Computed values

Formula & Case & Theory & Remark & Result \\
\hline
TiN (100), bare & reaction [C2H5S]* + Mo(CO)6 → [C2H5S]Mo(CO)5* + CO at a full inhibitor layer of diethyl sulfide (bound by Et2S → C2H5S* + C2H5*; 2.2 per nm²), less one molecule per cell,, in-plane cell area 1.78 nm², pressure of the gas 10 Pa & transition-state theory on r²SCAN+rVV10 & not checked against measurements; an unconfirmed saddle; with estimated vibrations & log10 of the net rate per site in s⁻¹, ignoring competing reactions (150 °C) -2.8; log10 of the net rate per site in s⁻¹, ignoring competing reactions (250 °C) -2.4; log10 of the net rate per site in s⁻¹, ignoring competing reactions (350 °C) -2.3 \\
bare Ru(0001) slab & reaction [C5HF6O2]* + Ru(tmm)(CO)3 → [C5HF6O2]Ru(tmm)(CO)2* + CO (Ru(tmm)(CO)3 = tricarbonyl(trimethylenemethane)ruthenium) at a full inhibitor layer of hexafluoroacetylacetone (enol) (bound by Hhfac → C5HO2F6* + ½ H2; 2.5 per nm²), in-plane cell area 1.57 nm², pressure of the gas 10 Pa & transition-state theory on r²SCAN+rVV10 & not checked against measurements; from a constrained structure, not a true saddle; the final products' energy is unknown; with estimated vibrations & log10 of the net rate per site in s⁻¹, ignoring competing reactions (150 °C) -33.6; log10 of the net rate per site in s⁻¹, ignoring competing reactions (250 °C) -27.5; log10 of the net rate per site in s⁻¹, ignoring competing reactions (350 °C) -23.2 \\
amorphous HfO2 with 6.7 OH per nm² & reaction OctPO3H2* → OctPO3H2 at a full inhibitor layer of octylphosphonic acid (bound by OctPO3H2 + OH* → PC8H17O3* + H* + H2O; 5.0 per nm²), 1.19 nm² cell & transition-state theory on r²SCAN+rVV10 & this method missed its lab check on layers' densities and losses; from a constrained structure, not a true saddle; one patch of a glass that a learned potential made; the loss may only thin the layer; with estimated vibrations & log10 of the net rate per site in s⁻¹, ignoring competing reactions (150 °C) -5.1; log10 of the net rate per site in s⁻¹, ignoring competing reactions (250 °C) 0.4; log10 of the net rate per site in s⁻¹, ignoring competing reactions (350 °C) 4.0; log10 of the net rate per site in s⁻¹, ignoring competing reactions (450 °C) 6.7 \\
bare Cu(111) slab & reaction Ru(PhEt)(Et-chd) → Ru(PhEt)* + Et-chd* (Ru(PhEt)(Et-chd) = (1-ethyl-1,4-cyclohexadiene)(ethylbenzene)ruthenium) at a full inhibitor layer of acetylacetone (enol) (bound by Hacac → C5H7O2* + ½ H2; 2.7 per nm²), in-plane cell area 1.48 nm², pressure of the gas 10 Pa & transition-state theory on rev-vdW-DF2//r²SCAN+rVV10 & not checked against measurements; a by-product's leaving isn't counted; a spectator ligand has slipped on or left its metal; an unconfirmed saddle; the inhibitors move aside, over an unknown barrier; with estimated vibrations & log10 of the net rate per site in s⁻¹, ignoring competing reactions (150 °C) -24.9; log10 of the net rate per site in s⁻¹, ignoring competing reactions (250 °C) -20.1; log10 of the net rate per site in s⁻¹, ignoring competing reactions (350 °C) -16.7 \\
bare W(110) & reaction [C5H14NSi]* + Si(OH)(OtBu)3 → OH* + [C5H14NSi]Si(OtBu)3* (Si(OH)(OtBu)3 = tris(tert-butoxy)(hydroxy)silane) at a full inhibitor layer of (dimethylamino)trimethylsilane (bound by SiMe3(NMe2) → SiC5H14N* + ½ H2; 2.0 per nm²), 1.48 nm² cell, gas at 10 Pa & transition-state theory on rev-vdW-DF2//r²SCAN+rVV10 & not checked against measurements; from a constrained structure, not a true saddle; the final products' energy is unknown; with estimated vibrations & log10 of the net rate per site in s⁻¹, ignoring competing reactions (150 °C) -48.9; log10 of the net rate per site in s⁻¹, ignoring competing reactions (250 °C) -40.4; log10 of the net rate per site in s⁻¹, ignoring competing reactions (350 °C) -34.5 \\
OH-terminated a-MoO₃ (4.1 OH/nm²) as a model for molybdenum native oxide & reaction O-H* + Hf(NMe2)4 → O-Hf(NMe2)3* + HNMe2 (Hf(NMe2)4 = tetrakis(dimethylamido)hafnium) at a full inhibitor layer of bis(dimethylamino)dimethylsilane (bound by SiMe2(NMe2)2 + H* → SiC4H12N* + C2H7N; 2.0 per nm²), less one molecule per cell,, in-plane cell area 1.46 nm², pressure of the gas 10 Pa & transition-state theory on HSE06-D3(BJ)//r²SCAN+rVV10 & not checked against measurements; from a constrained structure, not a true saddle; its electronic state is in doubt; one patch of a glass that a learned potential made; with estimated vibrations & log10 of the net rate per site in s⁻¹, ignoring competing reactions (150 °C) 4.1; log10 of the net rate per site in s⁻¹, ignoring competing reactions (250 °C) 4.1; log10 of the net rate per site in s⁻¹, ignoring competing reactions (350 °C) 4.0 \\
Mo(110), with half a layer of O in threefold hollows (2×1) & reaction Hf(NMe2)4 → C8H23HfN4* + H* (by C-H scission, on the surface's metal atoms; Hf(NMe2)4 = tetrakis(dimethylamido)hafnium) at a full inhibitor layer of aniline (bound by aniline → C6H6N* + ½ H2; 3.9 per nm²), less one molecule per cell,, 1.82 nm² cell, gas at 10 Pa & transition-state theory on r²SCAN+rVV10 & not checked against measurements; assumes that the H is carried off; with estimated vibrations & log10 of the net rate per site in s⁻¹, ignoring competing reactions (150 °C) -3.8; log10 of the net rate per site in s⁻¹, ignoring competing reactions (250 °C) -4.5; log10 of the net rate per site in s⁻¹, ignoring competing reactions (350 °C) -5.0 \\
bare TiSi₂ (C54) (001) & reaction C2H5O* + H2O → EtOH + OH* at a full inhibitor layer of ethanol (bound by EtOH → C2H5O* + H*; 5.1 per nm²), in-plane cell area 1.57 nm², pressure of the gas 10 Pa & transition-state theory on r²SCAN+rVV10 & this method missed its lab check on layers' densities and losses; a barrierless path may exist; other bonds change too; the loss may only thin the layer; the reference surface relaxed to a lower form; the saddle may be that of another motion; the slab has a lower form; the surface rearranged as it relaxed & log10 of the net rate per site in s⁻¹, ignoring competing reactions (150 °C) -0.4; log10 of the net rate per site in s⁻¹, ignoring competing reactions (250 °C) 0.6; log10 of the net rate per site in s⁻¹, ignoring competing reactions (350 °C) 1.2; log10 of the net rate per site in s⁻¹, ignoring competing reactions (450 °C) 1.6 \\
amorphous Si₂N₂O surface terminated with 1.7 NH₂, 3.4 OH and 3.4 NH groups per nm² & reaction O-H* + Hf(NMe2)4 → O-Hf(NMe2)3* + HNMe2 (Hf(NMe2)4 = tetrakis(dimethylamido)hafnium) at a full inhibitor layer of (dimethylamino)trimethylsilane (bound by SiMe3(NMe2) + H* → SiC3H9* + C2H7N; 2.5 per nm²), in-plane cell area 1.18 nm², pressure of the gas 10 Pa & transition-state theory on ωB97M-V//r²SCAN+rVV10 & not checked against measurements; from a constrained structure, not a true saddle; its edge-sharing tetrahedra may be unusually reactive; one patch of a glass that a learned potential made; the final products' energy is unknown; the slab has a lower form; with estimated vibrations & log10 of the net rate per site in s⁻¹, ignoring competing reactions (150 °C) -44.9; log10 of the net rate per site in s⁻¹, ignoring competing reactions (250 °C) -38.1; log10 of the net rate per site in s⁻¹, ignoring competing reactions (350 °C) -33.5 \\
bare c-TaN(100) (distorted) & reaction aniline → C6H6N* + H* (by C-H scission, on the surface's metal atoms), in-plane cell area 1.54 nm², pressure of the gas 10 Pa & transition-state theory on r²SCAN+rVV10 & this method missed its lab check on sticking probabilities; a structure isn't fully relaxed; assumes that the H is carried off; its electronic state is in doubt; the ideal slab's distortion is peculiar to this cell & log10 of the net rate per site in s⁻¹, ignoring competing reactions (150 °C) -1.1; log10 of the net rate per site in s⁻¹, ignoring competing reactions (250 °C) 1.7; log10 of the net rate per site in s⁻¹, ignoring competing reactions (350 °C) 3.5; log10 of the net rate per site in s⁻¹, ignoring competing reactions (450 °C) 4.2 \\
dimerized Si(100)-(2×1) slab bearing one NH₂ per dimer along one side of the row and one H per dimer along the other & reaction [C4H9S]* + MoO2Cl2 → Cl* + [C4H9S]MoO2Cl at a full inhibitor layer of butanethiol (bound by BuSH + NH2* → C4H9S* + NH3; 3.4 per nm²), less one molecule per cell,, in-plane cell area 1.18 nm², pressure of the gas 10 Pa & transition-state theory on optB88-vdW//r²SCAN+rVV10 & not checked against measurements; with estimated vibrations & log10 of the net rate per site in s⁻¹, ignoring competing reactions (250 °C) -2.1; log10 of the net rate per site in s⁻¹, ignoring competing reactions (400 °C) -1.9; log10 of the net rate per site in s⁻¹, ignoring competing reactions (550 °C) -1.8 \\
bare Ir(111) slab & reaction [C4H9S]* + HfCl4 → Cl* + [C4H9S]HfCl3 at a full inhibitor layer of butanethiol (bound by BuSH → C4H9S* + ½ H2; 5.7 per nm²), in-plane cell area 1.59 nm², pressure of the gas 10 Pa & transition-state theory on r²SCAN+rVV10 & not checked against measurements; from a constrained structure, not a true saddle; the top may be a constrained point on the way into the layer; with estimated vibrations & log10 of the net rate per site in s⁻¹, ignoring competing reactions (150 °C) -29.5; log10 of the net rate per site in s⁻¹, ignoring competing reactions (250 °C) -23.8; log10 of the net rate per site in s⁻¹, ignoring competing reactions (350 °C) -20.0 \\
a-SiO₂ slab with 4.1 surface OH per nm² & reaction O-H* + Ru(EtCp)2 → O-Ru(EtCp)* + EtCpH (Ru(EtCp)2 = bis(ethylcyclopentadienyl)ruthenium) at a full inhibitor layer of (dimethylamino)dimethyl(3,3,3-trifluoropropyl)silane (bound by SiMe2(C2H4CF3)(NMe2) + H* → SiC5H10F3* + C2H7N; 2.1 per nm²), less one molecule per cell,, in-plane cell area 1.45 nm², pressure of the gas 10 Pa & transition-state theory on ωB97M-V//r²SCAN+rVV10 & not checked against measurements; from a constrained structure, not a true saddle; one patch of a glass that a learned potential made; the slab has a lower form; with estimated vibrations & log10 of the net rate per site in s⁻¹, ignoring competing reactions (150 °C) -23.4; log10 of the net rate per site in s⁻¹, ignoring competing reactions (250 °C) -19.3; log10 of the net rate per site in s⁻¹, ignoring competing reactions (350 °C) -16.7 \\
native oxide of tungsten, modeled as amorphous WO₃ with 4.1 OH per nm² & reaction O-H* + MoO2Cl2 → O-MoO2Cl* + HCl at a full inhibitor layer of 3-hexyne (bound by hexyne + H* → C6H11*; 2.7 per nm²), in-plane cell area 1.46 nm², pressure of the gas 10 Pa & transition-state theory on rev-vdW-DF2//r²SCAN+rVV10 & not checked against measurements; from a constrained structure, not a true saddle; one patch of a glass that a learned potential made; with estimated vibrations & log10 of the net rate per site in s⁻¹, ignoring competing reactions (250 °C) -13.4; log10 of the net rate per site in s⁻¹, ignoring competing reactions (400 °C) -10.6; log10 of the net rate per site in s⁻¹, ignoring competing reactions (550 °C) -8.7 \\
wurtzite CoO(0001) with 5.7 bridging OH per nm² (a model of cobalt's native oxide) & reaction O-H* + Mo(cht)(CO)3 → O-Mo(CO)3(cht·H)* (Mo(cht)(CO)3 = tricarbonyl(cycloheptatriene)molybdenum), 1.40 nm² cell, gas at 10 Pa & transition-state theory on r²SCAN+rVV10 & this method missed its lab check on sticking probabilities; includes a rearrangement of the surface; the adsorbed molecule has a nearly broken bond; the product can fall back, so it assumes a further step that takes 1 s; with estimated vibrations & log10 of the net rate per site in s⁻¹, ignoring competing reactions (150 °C) -10.2; log10 of the net rate per site in s⁻¹, ignoring competing reactions (250 °C) -9.9; log10 of the net rate per site in s⁻¹, ignoring competing reactions (350 °C) -10.7; log10 of the net rate per site in s⁻¹, ignoring competing reactions (450 °C) -11.2 \\
disordered RuO2 layer on Ru(0001), with 3.8 OH per nm² (a model of ruthenium's native oxide), carrying the product of O-H* + MoO2Br2 → O-MoO2Br* + HBr & reaction MoO2Br* + H2 → MoHOBr(OH)*, in-plane cell area 1.57 nm², pressure of the gas 10 Pa & transition-state theory on rev-vdW-DF2//r²SCAN+rVV10 & not checked against measurements; its electronic state is in doubt; one patch of a glass that a learned potential made; the product can fall back, so it assumes a further step that takes 1 s; with estimated vibrations & log10 of the net rate per site in s⁻¹, ignoring competing reactions (150 °C) -15.9; log10 of the net rate per site in s⁻¹, ignoring competing reactions (250 °C) -15.1; log10 of the net rate per site in s⁻¹, ignoring competing reactions (350 °C) -14.6; log10 of the net rate per site in s⁻¹, ignoring competing reactions (450 °C) -14.2 \\
amorphous Al2O3 with 7.2 OH per nm² & reaction C4H10O3P* + H2O → BuPO3H2 + OH* at a full inhibitor layer of butylphosphonic acid (bound by BuPO3H2 + OH* → PC4H10O3* + H2O; 5.4 per nm²), 1.11 nm² cell, gas at 10 Pa & transition-state theory on rev-vdW-DF2//r²SCAN+rVV10 & r2SCAN+rVV10 missed its lab check on layers' densities and losses; an upper limit; one patch of a glass that a learned potential made; other bonds change too; the loss may only thin the layer; the reference surface relaxed to a lower form; the slab has a lower form & log10 of the net rate per site in s⁻¹, ignoring competing reactions (150 °C) -7.2; log10 of the net rate per site in s⁻¹, ignoring competing reactions (250 °C) -5.5; log10 of the net rate per site in s⁻¹, ignoring competing reactions (350 °C) -4.6; log10 of the net rate per site in s⁻¹, ignoring competing reactions (450 °C) -4.0 \\
hydroxylated m-ZrO₂(1̄11) with 4.5 bridging OH/nm² & reaction O-[C5H13O2Si]* + MoCl5 → O-MoCl4* + [C5H13O2Si]Cl* at a full inhibitor layer of trimethoxy(propyl)silane (bound by Si(nPr)(OMe)3 + H* → SiC5H13O2* + CH4O; 2.3 per nm²), less one molecule per cell,, in-plane cell area 1.33 nm², pressure of the gas 10 Pa & transition-state theory on HSE06-D3(BJ)//r²SCAN+rVV10 & not checked against measurements; an unconfirmed saddle; other bonds change too; the product can fall back, so it assumes a further step that takes 1 s; with estimated vibrations & log10 of the net rate per site in s⁻¹, ignoring competing reactions (250 °C) 4.0; log10 of the net rate per site in s⁻¹, ignoring competing reactions (400 °C) 4.1; log10 of the net rate per site in s⁻¹, ignoring competing reactions (550 °C) 3.7 \\
bare Pt(111) slab & reaction Hf(NMe2)4 → C8H23HfN4* + H* (by C-H scission; Hf(NMe2)4 = tetrakis(dimethylamido)hafnium) at a full inhibitor layer of pyridine (bound by pyridine → C5H4N* + ½ H2; 4.2 per nm²), in-plane cell area 1.67 nm², pressure of the gas 10 Pa & transition-state theory on r²SCAN+rVV10 & not checked against measurements; a product has no bond to the surface, and might desorb; assumes that the H is carried off; no saddle was found; the inhibitors move aside, over an unknown barrier; the products lie above the transition state; with estimated vibrations & log10 of the net rate per site in s⁻¹, ignoring competing reactions (150 °C) -13.7; log10 of the net rate per site in s⁻¹, ignoring competing reactions (250 °C) -12.0; log10 of the net rate per site in s⁻¹, ignoring competing reactions (350 °C) -10.8 \\
amorphous Si₃N₄ surface with 4.3 NH₂ nm⁻² and 4.3 NH nm⁻² & reaction C2H2N3* + H2O → triazole + OH* at a full inhibitor layer of 1,2,4-triazole (bound by triazole + NH2* → C2H2N3* + NH3; 3.4 per nm²), in-plane cell area 1.16 nm², pressure of the gas 10 Pa & transition-state theory on HSE06-D3(BJ)//r²SCAN+rVV10 & r2SCAN+rVV10 missed its lab check on layers' densities and losses; a higher saddle may lie on the way; a lower path may exist; its edge-sharing tetrahedra may be unusually reactive; one patch of a glass that a learned potential made; the loss may only thin the layer; the slab has a lower form & log10 of the net rate per site in s⁻¹, ignoring competing reactions (150 °C) -20.8; log10 of the net rate per site in s⁻¹, ignoring competing reactions (250 °C) -16.9; log10 of the net rate per site in s⁻¹, ignoring competing reactions (350 °C) -14.2; log10 of the net rate per site in s⁻¹, ignoring competing reactions (450 °C) -12.2 \\
clean NiSi(010) (Pnma setting, b the shortest axis) & reaction [C6H5N]H* + Ru(EtCp)2 → [C6H5N]Ru(EtCp)* + EtCpH (Ru(EtCp)2 = bis(ethylcyclopentadienyl)ruthenium) at a full inhibitor layer of aniline (bound by aniline → C6H6N* + H*; 2.7 per nm²), in-plane cell area 1.13 nm², pressure of the gas 10 Pa & transition-state theory on rev-vdW-DF2//r²SCAN+rVV10 & not checked against measurements; from a constrained structure, not a true saddle; other bonds change too; the final products' energy is unknown; the slab has a lower form; with estimated vibrations & log10 of the net rate per site in s⁻¹, ignoring competing reactions (150 °C) -34.3; log10 of the net rate per site in s⁻¹, ignoring competing reactions (250 °C) -28.0; log10 of the net rate per site in s⁻¹, ignoring competing reactions (350 °C) -23.7 \\
H/Si₀.₅Ge₀.₅(100)-(2×1) (two H per dimer, one on each atom) & reaction Ge-H* + MoOCl4 → Ge-Cl* + MoHOCl3, in-plane cell area 1.22 nm², pressure of the gas 10 Pa & transition-state theory on r²SCAN+rVV10 & this method missed its lab check on sticking probabilities; an electron probably moves on adsorption; one random arrangement of the alloy; with estimated vibrations & log10 of the net rate per site in s⁻¹, ignoring competing reactions (150 °C) -1.2; log10 of the net rate per site in s⁻¹, ignoring competing reactions (250 °C) -1.1; log10 of the net rate per site in s⁻¹, ignoring competing reactions (350 °C) -1.0; log10 of the net rate per site in s⁻¹, ignoring competing reactions (450 °C) -0.9 \\